Calculations on *H2O → *OH + *H over Rh(111) with rev-vdW-DF2 (remark: this method missed its lab check) yield an energy barrier for the surface reaction from the adsorbed initial state of 0.92 eV and an energy of the activated complex relative to the reactant in the gas phase of 0.41 eV.
Calculations on the transfer of CH3 from adsorbed Si(CH3)3(OC(CF3)(CHC(CF3)(O))) to the Ir(111) surface to leave adsorbed Si(CH3)2(OC(CF3)(CHC(CF3)(O))) with r²SCAN+rVV10//rev-vdW-DF2 (remark: the same calculation in rev-vdW-DF2 missed its lab check) yield an energy barrier for the surface reaction from the adsorbed initial state of 0.95 eV and an energy of the activated complex relative to the reactant in the gas phase of -1.86 eV.
Calculations on the reaction SiFI3(a) → SiI3(a) + F(a) on RhSi(011) in the MnP structure with Si termination (axes b < a < c) with rev-vdW-DF2 (remark: this method missed its lab check; the path may rise further; only an estimate, as no saddle converged; a reactant or product has no intact minimum; further bonds break past the saddle) yield an energy barrier for the surface reaction from the adsorbed initial state of 0.34 eV and an energy of the activated complex relative to the reactant in the gas phase of -0.54 eV.
Calculations on the reaction SiH2N(CH3)2* → SiHN(CH3)2* + H* on Si-terminated Mo5Si3(110) with rev-vdW-DF2 (remark: this method missed its lab check; the barrier may be too low, as DFT didn't follow the whole path) yield an energy barrier for the surface reaction from the adsorbed initial state of 0.71 eV.
Calculations on the reaction CHNC(CH3)NC* → CH3C(N)NC* + CH* on Al/Co-terminated CoAl(110) with rev-vdW-DF2 (remark: this method missed its lab check) yield an energy barrier for the surface reaction from the adsorbed initial state of 0.96 eV.
Calculations on the loss of one Cl atom from adsorbed MoO2Cl2 to the Mo(110) surface, leaving MoO2Cl* and Cl*, at a silicon precoverage of 10.7 atoms per nm² (supercell area of 1.12 nm²) with r²SCAN+rVV10//rev-vdW-DF2 (remark: the same calculation in rev-vdW-DF2 missed its lab check on clean surfaces' barriers; an adsorbed state may be short-lived) yield an energy barrier for the surface reaction from the adsorbed initial state of 0.34 eV.
Calculations on the elementary step SiBrCl* + * → SiCl* + Br* on tetragonal MoSi2(112) with Si termination with RPBE//rev-vdW-DF2 yield an energy barrier for the surface reaction from the adsorbed initial state of 0.18 eV.
With r²SCAN+rVV10//rev-vdW-DF2, we obtain for the reaction CH3* → CH2* + H* on Al/Ni-terminated NiAl(110) precovered with 8.5 CH3 per nm² (supercell area of 0.94 nm²) (remark: the same calculation in rev-vdW-DF2 missed its lab check on clean surfaces' barriers; the layer rearranges into a higher form than its reference, and a lower one may exist) an energy barrier for the surface reaction from the adsorbed initial state of 0.89 eV, an Ea of the reverse step, with the products adsorbed apart as the reference of 0.53 eV and a transition-state destabilisation relative to the clean surface, both energies referenced to the gas (positive = less stable) of 0.98 eV.
With r²SCAN+rVV10//rev-vdW-DF2, we obtain for the reaction Al(N(CH3)2)(CH3)* → Al(N(CH3)2)* + CH3* on W(110) (remark: the same calculation in rev-vdW-DF2 missed its lab check) an energy barrier for the surface reaction from the adsorbed initial state of 0.58 eV.
Calculations on the reaction CHNH* → CH* + NH* on Ru(0001) with rev-vdW-DF2 (remark: this method missed its lab check) yield an energy barrier for the surface reaction from the adsorbed initial state of 0.85 eV.
With optB88-vdW//rev-vdW-DF2, we obtain for the reaction CNH2* → NH2* + C* on Si-terminated TiSi(210) (axes b < c < a) (remark: the same calculation in rev-vdW-DF2 missed its lab check) an energy barrier for the surface reaction from the adsorbed initial state of 1.65 eV.
Calculations on the dissociation of adsorbed Al(CH3)I into adsorbed Al(CH3) and I on the Al/Sc-terminated Al3Sc(111) surface with rev-vdW-DF2 (remark: this method missed its lab check) yield an energy barrier for the surface reaction from the adsorbed initial state of 0.05 eV.
Calculations on the reaction CN* → C* + N* on Si/Ti-terminated C54-TiSi2(131) (axes a < b < c) with optB88-vdW//rev-vdW-DF2 (remark: the same calculation in rev-vdW-DF2 missed its lab check) yield an energy barrier for the surface reaction from the adsorbed initial state of 1.36 eV.
Calculations on Al(CH3CH(CH2)CH3)2Cl* decomposition to Al(CH3CH(CH2)CH3)2* + Cl* on the Al termination of RuAl(100) with rev-vdW-DF2 (remark: this method missed its lab check) yield an energy barrier for the surface reaction from the adsorbed initial state of 0.48 eV and an energy of the activated complex relative to the reactant in the gas phase of -1.56 eV.
With r²SCAN+rVV10//rev-vdW-DF2, we obtain for the reaction Cu(acac)2* → Cu(acac)* + acac* on Al-terminated θ-CuAl2(001) precovered with 15.9 Al per nm² (1.83 nm² cell, acac: acetylacetonate) (remark: the same calculation in rev-vdW-DF2 missed its lab check on clean surfaces' barriers; a bond is so stretched that an adsorbate may be little more than its pieces; an adsorbed state may be short-lived; it may split as it lands; the saddle is mainly another motion than the bond's breaking) an energy barrier for the surface reaction from the adsorbed initial state of 0.04 eV.
Calculations on cleavage of hydrogen from surface-bound CH3NH, with CH2NH and H both staying adsorbed, on CoSi2(111) terminated by silicon with rev-vdW-DF2 (remark: this method missed its lab check) yield an energy barrier for the surface reaction from the adsorbed initial state of 1.41 eV.
Calculations on the reaction HfI2* → HfI* + I* on Si-terminated HfSi(210) (axes b < c < a) with optB88-vdW//rev-vdW-DF2 (remark: the same calculation in rev-vdW-DF2 missed its lab check; the top lies below the separated reactants or products) yield an energy barrier for the surface reaction from the adsorbed initial state of 0.92 eV.
With r²SCAN+rVV10//rev-vdW-DF2, we obtain for acetylacetonate release CoO(acac)* → CoO* + acac* on cobalt (0001) (acac: acetylacetonate) (remark: the same calculation in rev-vdW-DF2 missed its lab check; the saddle has no imaginary mode on a rigid slab) an energy barrier for the surface reaction from the adsorbed initial state of 0.90 eV.
Calculations on cleavage of hydrogen from surface-bound CH3NH2, with CH2NH2 and H both staying adsorbed, on Al3Ti(110) terminated by aluminum with rev-vdW-DF2 (remark: this method missed its lab check) yield an energy barrier for the surface reaction from the adsorbed initial state of 1.67 eV and an energy of the activated complex relative to the reactant in the gas phase of 0.63 eV.
With rev-vdW-DF2, we obtain for the reaction Ta((CH3)3CN)(N(CH3)2)2(NH2)* → Ta((CH3)3CN)(HN(CH3)2)(N(CH3)2)(NH)* on N-terminated ε-TaN(10-11) (remark: this method missed its lab check) an energy barrier for the surface reaction from the adsorbed initial state of 0.84 eV.
With r²SCAN+rVV10//rev-vdW-DF2, we obtain for cleavage of iodine from surface-bound AlBrI2, with AlBrI and I both staying adsorbed, on Al3Ta(110) terminated by aluminum (remark: the same calculation in rev-vdW-DF2 missed its lab check) an energy barrier for the surface reaction from the adsorbed initial state of 0.39 eV and an energy of the activated complex relative to the reactant in the gas phase of -2.31 eV.
Calculations on cleavage of hydrogen from surface-bound CH3C(CH2)NH, with CH3C(CH2)N and H both staying adsorbed, on NiSi2(111) terminated by silicon with optB88-vdW//rev-vdW-DF2 (remark: the same calculation in rev-vdW-DF2 missed its lab check) yield an energy barrier for the surface reaction from the adsorbed initial state of 1.27 eV.
With rev-vdW-DF2, we obtain for the reaction SiCl2* → SiCl* + Cl* on Ni/Si-terminated NiSi(111) precovered with 3.5 Cl per nm² (supercell area of 1.16 nm²) (remark: this method missed its lab check on clean surfaces' barriers; the saddle has no imaginary mode on a rigid slab; the surface itself rearranges; the layer rearranges into a higher form than its reference, and a lower one may exist) an energy barrier for the surface reaction from the adsorbed initial state of 0.39 eV, an Ea of the reverse step, with the products adsorbed apart as the reference of 0.96 eV and a transition-state destabilisation relative to the clean surface, both energies referenced to the gas (positive = less stable) of 0.59 eV.
With RPBE//rev-vdW-DF2, we obtain for the reaction TiCp2* → Ti(cyclo[CCHCHCHCH])(Cp)* + H* on N/Ti-terminated TiN(100) an energy barrier for the surface reaction from the adsorbed initial state of 0.68 eV.
Calculations on *CF2C(O)O → *CFC(O)O + *F over Cu(111) with rev-vdW-DF2 (remark: this method missed its lab check) yield an energy barrier for the surface reaction from the adsorbed initial state of 0.70 eV.
With rev-vdW-DF2, we obtain for RuH2(PF3)4* → RuH2(PF3)3* + PF3* on Ru/Si-terminated RuSi(110) with the CsCl structure (remark: this method missed its lab check) an energy barrier for the surface reaction from the adsorbed initial state of 0.16 eV and an energy of the activated complex relative to the reactant in the gas phase of -0.68 eV.
Calculations on the formation of cyclo[C(CHCH2)CHCHCHCH]* and H* from cyclo[C(CHCH3)CHCHCHCH]* on the Si termination of IrSi(011) (lattice constants b < a < c) with optB88-vdW//rev-vdW-DF2 (remark: the same calculation in rev-vdW-DF2 missed its lab check) yield an energy barrier for the surface reaction from the adsorbed initial state of 1.27 eV and an energy of the activated complex relative to the reactant in the gas phase of -0.91 eV.
Calculations on the reaction Al(CH3)Cl2* → AlCl2* + CH3* on Al/Rh-terminated RhAl(110) with r²SCAN+rVV10//rev-vdW-DF2 (remark: the same calculation in rev-vdW-DF2 missed its lab check) yield an energy barrier for the surface reaction from the adsorbed initial state of 0.29 eV and an energy of the activated complex relative to the reactant in the gas phase of -1.78 eV.
Calculations on scission of surface-bound CCHNC into surface-bound CHC and CN on the Co/Si termination of CoSi(100) with optB88-vdW//rev-vdW-DF2 (remark: the same calculation in rev-vdW-DF2 missed its lab check) yield an energy barrier for the surface reaction from the adsorbed initial state of 0.90 eV.
With r²SCAN+rVV10//rev-vdW-DF2, we obtain for dissociation of adsorbed CH3C(CH3)O into adsorbed CH3CCH3 and an adsorbed O atom on Al-terminated γ-TiAl(110) (remark: the same calculation in rev-vdW-DF2 missed its lab check; the slab's lower magnetic state isn't used) an energy barrier for the surface reaction from the adsorbed initial state of 0.23 eV and an energy of the activated complex relative to the reactant in the gas phase of -1.37 eV.
With optB88-vdW//rev-vdW-DF2, we obtain for the reaction MoF5* → MoF4* + F* on Mo/N-terminated β-Mo2N(001) (remark: the same calculation in rev-vdW-DF2 missed its lab check; it probably has a faster way to split) an energy barrier for the surface reaction from the adsorbed initial state of 0.90 eV and an energy of the activated complex relative to the reactant in the gas phase of -4.66 eV.
Calculations on CH3CHCH2(ads) → CH3CHCH(ads) + H(ads) on Si-terminated PtSi(011) (axes b < a < c) with optB88-vdW//rev-vdW-DF2 (remark: the same calculation in rev-vdW-DF2 missed its lab check) yield an energy barrier for the surface reaction from the adsorbed initial state of 1.68 eV and an energy of the activated complex relative to the reactant in the gas phase of -0.03 eV.